Simulation summary

compound, space group, case, theory, remark, result
titanium nitride (TiN), -, "interstitial fluorine atom, in the lowest form on its migration path", r2SCAN meta-GGA, not checked against measurements, Ω_rel 12.5 Å^3
niobium monocarbide (NbC), Fm-3m, "H trapped at a vacancy of Nb, H next to 1 C", r2SCAN meta-GGA, "rough, from a coarse k-mesh", Ω_rel -1.2 Å^3
tantalum (Ta), Im-3m, interstitial fluorine atom, r2SCAN meta-GGA, -, relaxation volume in a 216-site supercell 10.3 Å^3; shortest defect–Ta distance 2.07 Å; Bader charge on the F point-defect atom -0.88 e
rutile germania, P4_2/mnm, "interstitial phosphorus atom, in the lowest form on its migration path", HSE06 hybrid DFT, not checked against measurements, "relaxation volume in charge state +3 with the Fermi level at the valence band maximum 21.5 Å^3; relaxation volume (charge state +3, electron reservoir at the CBM) 46.9 Å^3"